Simulation summary

crystal, case, theory, remark, result
amorphous indium-zinc oxide (1:3 In:Zn), "O atom (bonded to 4 Zn; 3.95 Å from the defect) at interstitial H (charge +1; as a hydroxyl; nearest metals Zn at 2.4 Å, Zn at 2.5 Å, Zn at 2.6 Å, In at 2.7 Å and Zn at 2.8 Å)", HSE06 on r2SCAN geometries, such values missed their lab check; a learned potential made the glass; includes a lasting rearrangement of the glass, electric quadrupole coupling constant C_Q of the O-17 nucleus -2.85 MHz
amorphous InGaZnO4 of low density (5.24 g/cm³), "O atom (bonded to 1 In and 2 Zn; to 2 In and 2 Zn without the defect; 1.67 Å from the defect) at interstitial H (charge -1; as a hydroxyl; nearest metals Ga at 2.5 Å, Zn at 2.5 Å, In at 2.7 Å, Zn at 3.0 Å and In at 3.1 Å)", LAK on r2SCAN geometries, "such values missed their lab check; a learned potential made the glass; it may ionize in a larger cell; metals trap two of the electrons, and in HSE06 such forms are almost never as stable as charge +1; includes a lasting rearrangement of the glass", electric quadrupole coupling constant C_Q of the O-17 nucleus 2.30 MHz
amorphous In-Ga-Zn-O (In:Ga:Zn = 3:1:1), "O atom (neighbours Zn at 1.96 Å (which has 4 O), Zn at 1.98 Å (5 O), Zn at 2.11 Å (4 O), In at 2.14 Å (5 O); 2.5 Å from the defect) at interstitial H (charge -1; as H on metal; nearest metals Ga at 1.7 Å, In at 1.8 Å, Zn at 2.7 Å, In at 3.2 Å and In at 3.3 Å)", DFT (r2SCAN), such values missed their lab check; a learned potential made the glass; usually not the lowest form at this charge, electric quadrupole coupling constant C_Q of the O-17 nucleus -3.28 MHz; quadrupolar asymmetry 0.32
amorphous In-Ga-Zn-O (In:Ga:Zn = 2:1:3), "O atom (bonded to 2 In, 1 Ga and 1 Zn at 1.91 to 2.38 Å), defect-free, melt-quenched sample 1", DFT (r2SCAN), such values missed their lab check; a learned potential made the glass, electric quadrupole coupling constant C_Q of the O-17 nucleus 3.66 MHz; quadrupolar asymmetry 0.73
amorphous In-Ga-Zn-O (In:Ga:Zn = 1:1:4), "O atom (bonded to 2 Ga and 1 Zn; 3.82 Å from the defect) at an O vacancy holding one H (charge -1; as H on metal; the missing O was bonded to 1 In and 3 Zn; nearest metals Ga at 1.5 Å, In at 1.8 Å, Zn at 2.5 Å, Zn at 2.6 Å and Zn at 3.3 Å)", LAK on r2SCAN geometries, "such values missed their lab check; a learned potential made the glass; metals trap two of the electrons, and in HSE06 such forms are almost never as stable as charge +1", electric quadrupole coupling constant C_Q of the O-17 nucleus 4.95 MHz
amorphous In-Ga-Zn-O (In:Ga:Zn = 3:1:2), "O atom (bonded to 3 In and 1 Zn at 1.99 to 2.31 Å), defect-free, melt-quenched sample 1", LAK on r2SCAN geometries, such values missed their lab check; a learned potential made the glass, electric quadrupole coupling constant C_Q of the O-17 nucleus -1.24 MHz
amorphous indium-gallium oxide (1:5 In:Ga), "O atom (bonded to 1 In and 2 Ga; 3.50 Å from the defect) at interstitial H (charge -1; as H on metal; nearest metals Ga at 1.7 Å, Ga at 1.8 Å, Ga at 2.3 Å, Ga at 2.8 Å and In at 3.3 Å)", LAK on r2SCAN geometries, such values missed their lab check; a learned potential made the glass; usually not the lowest form at this charge, electric quadrupole coupling constant C_Q of the O-17 nucleus 5.21 MHz
amorphous In-Ga-Zn oxide (In:Ga:Zn = 1:3:2), "O atom (bonded to 2 In and 1 Ga; to 2 In, 1 Ga and 1 Zn without the defect; 2.85 Å from the defect) at interstitial H (charge +1; as a hydroxyl; nearest metals Zn at 2.4 Å, Zn at 2.5 Å, Ga at 2.6 Å, Zn at 2.7 Å and In at 2.7 Å)", DFT (r2SCAN), such values missed their lab check; a learned potential made the glass, electric quadrupole coupling constant C_Q of the O-17 nucleus 3.80 MHz; quadrupolar asymmetry 0.49
amorphous In-Ga-Zn-O (In:Ga:Zn = 1:3:6), "O atom (bonded to 2 Ga and 1 Zn; 2.92 Å from the defect) at an O vacancy (charge +2; the missing O was bonded to 1 Ga and 2 Zn; nearest metals Ga at 1.8 Å, Zn at 2.6 Å, Zn at 3.0 Å, Zn at 3.3 Å and Zn at 3.5 Å)", DFT (r2SCAN), such values missed their lab check; a learned potential made the glass; includes a lasting rearrangement of the glass, electric quadrupole coupling constant C_Q of the O-17 nucleus 4.30 MHz; quadrupolar asymmetry 0.55
amorphous In-Ga oxide (In:Ga = 1:2), "O atom (bonded to 1 In and 2 Ga; 3.08 Å from the defect) at interstitial H (charge -1; as a hydroxyl; nearest metals Ga at 2.3 Å, Ga at 2.6 Å, Ga at 2.7 Å, In at 2.8 Å and Ga at 3.1 Å)", DFT (r2SCAN), "such values missed their lab check; a learned potential made the glass; metals trap two of the electrons, and in HSE06 such forms are almost never as stable as charge +1; includes a lasting rearrangement of the glass", electric quadrupole coupling constant C_Q of the O-17 nucleus 5.10 MHz; quadrupolar asymmetry 0.43
amorphous indium-zinc oxide (1:5 In:Zn), "O atom (bonded to 1 In and 3 Zn at 1.94 to 2.17 Å) (the higher in coupling of 2 such), defect-free, melt-quenched sample 1", r2SCAN with semicore states, such values missed their lab check; a learned potential made the glass, electric quadrupole coupling constant C_Q of the O-17 nucleus 2.66 MHz
amorphous In-Ga-Zn-O (In:Ga:Zn = 2:2:1), "O atom (bonded to 1 In, 1 Ga and 1 Zn; 3.07 Å from the defect) at interstitial H (charge -1; as a hydroxyl; nearest metals Ga at 2.7 Å, Zn at 2.7 Å, In at 2.9 Å, In at 2.9 Å and In at 3.1 Å)", LAK on r2SCAN geometries, "such values missed their lab check; a learned potential made the glass; metals trap two of the electrons, and in HSE06 such forms are almost never as stable as charge +1", electric quadrupole coupling constant C_Q of the O-17 nucleus -4.09 MHz
amorphous In-Ga-Zn oxide (In:Ga:Zn = 1:1:2), "O atom (bonded to 1 In, 1 Ga and 2 Zn; 2.96 Å from the defect) at an O vacancy holding one H (charge +1; as H on metal; the missing O was bonded to 1 Ga and 2 Zn; nearest metals Zn at 1.7 Å, Zn at 1.8 Å, Ga at 2.6 Å, Zn at 3.1 Å and Ga at 3.2 Å)", LAK on r2SCAN geometries, such values missed their lab check; a learned potential made the glass, electric quadrupole coupling constant C_Q of the O-17 nucleus 2.97 MHz
amorphous In-Ga-Zn-O (In:Ga:Zn = 2:1:2), "O atom (bonded to 3 In at 2.11 to 2.15 Å), defect-free, melt-quenched sample 1", DFT (r2SCAN), such values missed their lab check; a learned potential made the glass, electric quadrupole coupling constant C_Q of the O-17 nucleus 4.27 MHz; quadrupolar asymmetry 0.57
amorphous In-Ga-Zn-O (In:Ga:Zn = 1:2:1), "O atom (bonded to 2 In and 2 Zn; 3.56 Å from the defect) at an O vacancy holding one H (charge +1; as H on metal; the missing O was bonded to 1 In, 1 Ga and 1 Zn; nearest metals Ga at 1.7 Å, Zn at 1.9 Å, In at 2.9 Å, Zn at 3.5 Å and Ga at 3.5 Å)", LAK on r2SCAN geometries, such values missed their lab check; a learned potential made the glass; includes a lasting rearrangement of the glass, electric quadrupole coupling constant C_Q of the O-17 nucleus 1.45 MHz
am-In2O3, "O atom (of a hydroxyl; neighbours In at 2.18 Å (which has 6 O), In at 2.23 Å (5 O), In at 2.36 Å (6 O); H at 0.984 Å; 0.98 Å from the defect) at interstitial H (charge +1; as a hydroxyl; nearest metals In at 2.5 Å, In at 2.6 Å, In at 2.9 Å, In at 3.1 Å and In at 3.3 Å)", HSE06 on r2SCAN geometries, such values missed their lab check; a learned potential made the glass; the structure isn't a minimum in HSE06, electric quadrupole coupling constant C_Q of the O-17 nucleus -5.84 MHz; quadrupolar asymmetry 0.81